First-principles data

With PET-MAD-S 1.6 (machine-learned potential), we obtain for Y2Se3(001) surface in Fddd, #70 (18.1 Å film) a surface energy σ of 0.56 J/m^2. With DFT-HSE06, we obtain for the (11-20) surface of SrMgPd4Sn2 in R-3m (11.3 Å film) (remark: doubtful: it includes the strain energy of another functional's geometry) a surface energy σ of 0.90 J/m^2. With DFT-PBEsol, we obtain for the (110) surface of SrMg3Cu in P21/m (8.1 Å film) a surface energy σ of 0.72 J/m^2. Calculations on BaRuIrGe2(100) surface in I-4m2, #119 (17.1 Å film) with DFT-r2SCAN yield a surface energy σ of 1.46 J/m^2. Calculations on KBS2(10-11) surface in R-3c, #167 (10.7 Å film) with PET-OMat-S+D3(BJ) (machine-learned potential) yield a surface energy σ of 0.28 J/m^2. With DFT-r2SCAN, we obtain for the (11-20) surface of MgBe2Zn2S5 in R3m (7.3 Å film) a surface energy σ of 0.46 J/m^2. Calculations on La3Ni3Ge2(110) surface in Cmcm, #63 (7.8 Å film) with DFT-PBEsol yield a surface energy σ of 1.11 J/m^2. With DFT-PBEsol, we obtain for SrPdSb(11-20) surface in P-6m2, #187 (9.1 Å film) a surface energy σ of 0.97 J/m^2. With DFT-PBEsol, we obtain for the (110) surface of Sc2RhZn in P4/mmm (4.6 Å film) a surface energy σ of 1.41 J/m^2. Calculations on the (11-20) surface of SrCaAg2As2 in P-3m1 (11.1 Å film) with r2SCAN+rVV10 yield a surface energy σ of 0.99 J/m^2. With r2SCAN+D3(BJ), we obtain for the (100) surface of Pd5Zn2Si in Pbam (8.1 Å film) (remark: doubtful: it includes the strain energy of another functional's geometry) a surface energy σ of 1.91 J/m^2. Calculations on the (001) surface of NaOsO3 in Pnma (10.6 Å film) with vdW-DF (remark: doubtful: it includes the strain energy of another functional's geometry) yield a surface energy σ of 1.10 J/m^2.